Calculated properties

We ran r²SCAN on the (0001) surface of Hf11N12 (space group R-3m) and found that its adsorption energy of the undissociated H2O molecule with the r²SCAN meta-GGA is -0.36 eV. We ran r²SCAN on a (001)-oriented surface of Th2As3S (space group P2_1/m) and found that its adsorption energy of the undissociated H2O molecule with the r²SCAN meta-GGA is -0.85 eV. When a (010)-oriented surface of Na2Ni3Ge5 (space group Ibam) is calculated with r²SCAN, the adsorption energy of the undissociated H2O molecule with the r²SCAN meta-GGA is -0.52 eV. When a (0001)-oriented surface of Ta6Au5C4 (space group P3m1) is calculated with r²SCAN, the adsorption energy of the undissociated H2O molecule with the r²SCAN meta-GGA is -0.28 eV. We ran r²SCAN on a (0001)-oriented surface of NiPt (space group R-3m) and found that its adsorption energy of the undissociated H2O molecule with the r²SCAN meta-GGA is -0.67 eV. When a (0001)-oriented surface of Ti2NbAu2B4 (space group P-3m1) is calculated with r²SCAN, the adsorption energy of the undissociated H2O molecule with the r²SCAN meta-GGA is -0.27 eV. When a (111)-oriented surface of cubic Pt3Al is calculated with r²SCAN, the adsorption energy of the undissociated H2O molecule with the r²SCAN meta-GGA is -0.58 eV. We ran r²SCAN on a (001)-oriented surface of Zn3In3As4Te2 (space group P-4m2) and found that its adsorption energy of the undissociated H2O molecule with the r²SCAN meta-GGA is -0.68 eV. When a (102)-oriented surface of CoNiPt2 (space group P4/mmm) is calculated with r²SCAN, the adsorption energy of the undissociated H2O molecule with the r²SCAN meta-GGA is -0.64 eV. When a (111)-oriented surface of Co2P (space group Fm-3m) is calculated with r²SCAN, the adsorption energy of the undissociated H2O molecule with the r²SCAN meta-GGA is -0.52 eV. We ran r²SCAN on a (10-11)-oriented surface of rhombohedral Ni3S2 and found that its adsorption energy of the undissociated H2O molecule with the r²SCAN meta-GGA is -0.60 eV. We ran r²SCAN on the (0001) surface of Hf9Si8N16 (space group P31m) and found that its adsorption energy of the undissociated H2O molecule with the r²SCAN meta-GGA is -0.15 eV. We ran r²SCAN on a (20-21)-oriented surface of LaNi6Ge4 (space group P-6m2) and found that its adsorption energy of the undissociated H2O molecule with the r²SCAN meta-GGA is -0.87 eV. When a (001)-oriented surface of Pb2MgZn7Sn2O8 (space group P1) is calculated with r²SCAN, the adsorption energy of the undissociated H2O molecule with the r²SCAN meta-GGA is -1.17 eV. We ran r²SCAN on the (0001) surface of Nb2AuC (space group R-3m) and found that its adsorption energy of the undissociated H2O molecule with the r²SCAN meta-GGA is -0.27 eV. When the (110) surface of RhPt4Ga2 (space group Ibam) is calculated with r²SCAN, the adsorption energy of the undissociated H2O molecule with the r²SCAN meta-GGA is -0.51 eV.